Calculated properties

Task: estimate the r2SCAN result for Hf5Ga2Si3 in R-3m, no. 166.
Answer: formation enthalpy -0.44 eV atom⁻¹

Task: estimate the rMS-RPBEl result for powellite (calcium molybdate) (remark: doubtful: it includes the strain energy of another functional's geometry).
Answer: formation enthalpy -2.39 eV atom⁻¹
Experimentally, it has a formation enthalpy of -1541.4 kJ/mol, or -2.6626 eV/atom (single crystal, 298 K).

Q: What does r2SCAN give for Ga5InP4Sb2 in P3m1, no. 156?
A: The formation enthalpy is -0.32 eV atom⁻¹.

Task: estimate the SevenNet-l3i5+D3(BJ) (machine-learned potential) result for Hf2Sn3S2Se8 in P3m1.
Answer: formation enthalpy -0.80 eV atom⁻¹

Task: estimate the PET-OMAD-S (machine-learned potential) result for Sc2AsSb in R-3m, no. 166.
Answer: formation enthalpy -1.19 eV atom⁻¹

Task: estimate the LDA result for BaCdNH in P6_3mc, no. 186 (remark: doubtful: it includes the strain energy of another functional's geometry).
Answer: formation enthalpy -0.50 eV atom⁻¹

Task: estimate the PBEsol result for Sb3S3O in P63/m.
Answer: formation enthalpy -0.44 eV atom⁻¹

Task: estimate the GAM result for BaVO2H in P4/mmm, no. 123 (remark: doubtful: it includes the strain energy of another functional's geometry).
Answer: formation enthalpy -1.56 eV atom⁻¹

Q: What does PET-OMat-S (machine-learned potential) give for PbMgSeTe in P2/m, no. 10?
A: The formation enthalpy is -0.70 eV atom⁻¹.

Q: What does OFR2 give for Ta2CrRu in P4/mmm, no. 123?
A: The formation enthalpy is -0.29 eV atom⁻¹.

Q: What does HSE06 give for LaHfSbO6 in P312, no. 149?
A: The formation enthalpy is -2.89 eV atom⁻¹.

Q: What does PBEsol give for Co2PtNi2Al5 in I4mm, no. 107?
A: The formation enthalpy is -0.69 eV atom⁻¹.

Task: estimate the PBEsol result for Ni2Ag2Sn3 in Amm2, no. 38.
Answer: formation enthalpy 0.06 eV atom⁻¹

Q: What does HSE06 give for HfFeIr2Co2Ga2 in P-4m2, no. 115 (remark: doubtful: it includes the strain energy of another functional's geometry)?
A: The formation enthalpy is -0.61 eV atom⁻¹.

Task: estimate the HSE06+D3(BJ) result for Sn2N2BrI in Pmm2, no. 25.
Answer: formation enthalpy -0.24 eV atom⁻¹

Task: estimate the SevenNet-0+D3(BJ) (machine-learned potential) result for C6H4F4I2N2 in P-1, no. 2.
Answer: formation enthalpy -0.48 eV atom⁻¹